Calculated properties

[PBE+D3] trigonal ordered In0.5Al0.5N (P3m1): average volume per atom = 13.0 A^3/atom
[HSE06@PBE] monoclinic ordered Ge0.25Si0.75O2 (P2/m): calculated widest gap in the density of states around EF = 5.500 eV, calculated gap between the highest occupied and lowest unoccupied levels = 5.500 eV